Q: What does RPBE ΔSCF on r²SCAN+rVV10 geometries give for a C atom (bonded to O and Cr, and to Si and Ni of the surface) of intact adsorbed Cr(CO)6 on bare Pnma-NiSi(010) (shortest cell edge along b) (surface coverage 0.89 nm⁻²) (remark: not checked against measurements; the thin slab distorts; the surface is metastable, as it has a lower form; at best metastable, as a reacted form is lower)?
A: The core-level C 1s binding-energy shift (relative to C bonded to O and Cr in gaseous Cr(CO)6, after adding the adsorbate-free surface's work function) is -4.28 eV.

Q: What does r²SCAN ΔSCF on r²SCAN+rVV10 geometries give for a C atom (bonded to H and 2 C; one of 5 alike) of intact adsorbed aniline on monoclinic HfO₂ with a fluorinated (001) face carrying bridging fluorine at an areal density of 7.6 nm⁻² (surface coverage 0.95 nm⁻²) (remark: not checked against measurements; one of several forms of this termination; the surface is metastable, as it has a lower form)?
A: The core-level C 1s binding-energy shift (relative to C bonded to H and 2 C in gaseous aniline, a mean over 5 such atoms) is 0.23 eV, the initial-state part of the C 1s shift (relative to C bonded to H and 2 C in gaseous aniline, a mean over 5 such atoms) is 1.15 eV and the final-state (screening) part of the C 1s shift (relative to C bonded to H and 2 C in gaseous aniline, a mean over 5 such atoms) is -0.92 eV.

Task: estimate the r²SCAN ΔSCF on r²SCAN+rVV10 geometries result for a C atom (in C10H10O3Sc; bonded to H, 2 C and Sc; C-C 1.41 to 1.42 Å, C-Sc 2.45 Å; one of 5 alike) of the adsorbed product of the step O-Sc(C5H5)2* + O3 → O-Sc(C5H5)(C5H5O3)* (earlier: ScCp3 binds at O-H and loses Cp as CpH) on OH-terminated α-cristobalite SiO₂(101) bearing 4.9 single Si–OH groups per square nanometer (surface coverage 0.61 nm⁻²) (remark: not checked against measurements; the product may have lower forms).
Answer: core-level C 1s binding-energy shift (relative to C bonded to H, 2 C and Sc in gaseous ScCp3) 0.14 eV, initial-state part of the C 1s shift (relative to C bonded to H, 2 C and Sc in gaseous ScCp3) 0.51 eV and final-state (screening) part of the C 1s shift (relative to C bonded to H, 2 C and Sc in gaseous ScCp3) -0.37 eV

Task: estimate the r²SCAN ΔSCF on HSE06 geometries result for a C atom (bonded to 3 Si at 1.79 Å; 2.2 Å from the defect's centre; 3.9 Å into the 4H-SiC from the interface at the Si face (0001) of 4H-SiC) at a Si vacancy with added 2 H (charge -2; 3.4 Å into the 4H-SiC from the interface at the Si face (0001) of 4H-SiC) in a stack of SiO2 on the polar faces of 4H-SiC (remark: atoms' shifts narrowly missed their lab check; one small model of the interface).
Answer: core-level C 1s binding-energy shift (relative to the mean line inside the 4H-SiC without the defect) -2.55 eV

Q: What does PBEsol ΔSCF on r²SCAN+rVV10 geometries give for a C atom (bonded to 3 H and N; one of 2 alike) of intact adsorbed 1,3-dimethylimidazol-2-ylidene on hydroxylated anatase TiO₂ (001) facet with 4.7 singly coordinated OH groups per nm² (surface coverage 0.78 nm⁻²) (remark: not checked against measurements; the real surface's full reconstruction is left out; at best metastable, as a reacted form is lower)?
A: The core-level C 1s binding-energy shift (relative to C bonded to 3 H and N in gaseous IMe) is -0.43 eV.

Task: estimate the PBEsol ΔSCF on r²SCAN+rVV10 geometries result for a C atom (bonded to H and C, and to 3 Ru of the surface) of intact adsorbed dicobalt hexacarbonyl tert-butylacetylene on clean Ru(0001) surface (surface coverage 0.63 nm⁻²) (remark: not checked against measurements; partly dissociated, with a bond stretched by over 18%).
Answer: core-level C 1s binding-energy shift (relative to C bonded to H, C and 2 Co in gaseous CCTBA, after adding the adsorbate-free surface's work function) -0.98 eV

Q: What does r²SCAN ΔSCF on r²SCAN+rVV10 geometries give for a C atom (in C5H13O2Si; bonded to 3 H and O; one of 2 alike) of the adsorbed product of the step Si-H* + Si(nPr)(OMe)3 → Si-Si(nPr)(OMe)2* + MeOH on Si(100)-(2×1), with one H on each dimer atom (coverage 0.85 per nm²) (remark: not checked against measurements; the product may have lower forms)?
A: The core-level C 1s binding-energy shift (relative to C bonded to 3 H and O in gaseous Si(nPr)(OMe)3, a mean over 3 such atoms) is -1.25 eV, the initial-state part of the C 1s shift (relative to C bonded to 3 H and O in gaseous Si(nPr)(OMe)3, a mean over 3 such atoms) is 0.44 eV and the final-state (screening) part of the C 1s shift (relative to C bonded to 3 H and O in gaseous Si(nPr)(OMe)3, a mean over 3 such atoms) is -1.69 eV.

Task: estimate the PBEsol ΔSCF on r²SCAN+rVV10 geometries result for a C atom (bonded to 2 H, C and Si) of intact adsorbed (3-aminopropyl)triethoxysilane on amorphous Al2O3 with 7.2 OH per nm² (coverage 0.45 per nm²) (remark: not checked against measurements; one small patch, and a learned potential made the glass; the surface is metastable, as it has a lower form).
Answer: core-level C 1s binding-energy shift (relative to C bonded to 2 H, C and Si in gaseous APTES) 0.00 eV